Simulation summary

- amorphous In64Al36 oxide: r2SCAN+rVV10 (remark: a learned potential made the glass) ρ 5.715 g/cm3, elastic modulus 118 GPa, average cation coordination number 5.20, average bond distance 2.044 Å, energy of formation -2.29 eV per atom
- non-crystalline (ZnO)0.667(SnO2)0.275(In2O3)0.058: r2SCAN+rVV10 (remark: a learned potential made the glass) ρ 6.099 g/cm3, elastic modulus 105 GPa, average cation coordination number 4.84, average bond distance 2.038 Å, energy of formation -1.65 eV per atom
- amorphous Zr59Hf27Y14 oxynitride with 50% N: r2SCAN+rVV10 (remark: a learned potential made the glass) ρ 6.709 g/cm3, elastic modulus 145 GPa, average cation coordination number 5.87, average bond distance 2.177 Å, energy of formation -2.67 eV per atom
- a-W75Ti15Hf10: r²SCAN (remark: a learned potential made the glass) ρ 15.90 g/cm3, mean coordination number ⟨r⟩ 12.8, average bond distance 2.919 Å, energy of formation 0.287 eV per atom
- non-crystalline Ge28As23Te14Se35: r2SCAN+rVV10 (remark: a learned potential made the glass) ρ 4.805 g/cm3, elastic modulus 25.3 GPa, mean coordination number ⟨r⟩ 2.80, average bond distance 2.485 Å, energy of formation -0.0535 eV per atom
- non-crystalline (Al2O3)0.361(GeO2)0.639: r2SCAN+rVV10 (remark: a learned potential made the glass) ρ 3.767 g/cm3, elastic modulus 104 GPa, average cation coordination number 4.54, average bond distance 1.801 Å, energy of formation -2.42 eV per atom
- non-crystalline Ge28Sb9Te63: r2SCAN+rVV10 (remark: a learned potential made the glass) ρ 5.550 g/cm3, elastic modulus 23.5 GPa, mean coordination number ⟨r⟩ 2.76, average bond distance 2.729 Å, energy of formation 0.0398 eV per atom
- non-crystalline (HfO2)0.936(La2O3)0.064: r2SCAN+rVV10 (remark: a learned potential made the glass) ρ 9.021 g/cm3, elastic modulus 138 GPa, average cation coordination number 6.55, average bond distance 2.161 Å, energy of formation -3.75 eV per atom
- non-crystalline (Ta2O5)0.46(HfO2)0.35(SiO2)0.19: r2SCAN+rVV10 (remark: a learned potential made the glass) ρ 7.116 g/cm3, elastic modulus 85.9 GPa, average cation coordination number 5.47, average bond distance 1.956 Å, energy of formation -3.15 eV per atom
- non-crystalline Ge13Te38S49: r2SCAN+rVV10 (remark: a learned potential made the glass) ρ 4.017 g/cm3, elastic modulus 17.2 GPa, mean coordination number ⟨r⟩ 2.35, average bond distance 2.416 Å, energy of formation -0.0297 eV per atom
- non-crystalline (La2O3)0.333(PbO)0.667: r2SCAN+rVV10 (remark: a learned potential made the glass) ρ 7.102 g/cm3, elastic modulus 43.9 GPa, average cation coordination number 4.80, average bond distance 2.385 Å, energy of formation -2.52 eV per atom
- non-crystalline Ge18Se82: a learned potential ρ 3.990 g/cm3, number density of atoms 30.88 atoms/nm³, average coordination 2.363